According to r²SCAN, Ca2YSbO6 (R-3) has a single-crystal elastic constant C11 of 274 GPa, a single-crystal elastic constant C12 of 111 GPa, a single-crystal elastic constant C13 of 77.8 GPa, a single-crystal elastic constant C33 of 215 GPa, a single-crystal elastic constant C44 of 73.6 GPa and a single-crystal elastic constant C14 of -13.3 GPa.

According to r²SCAN, Gd2GeMoO8 (I-4) has a V/N of 12.3 Å3/atom.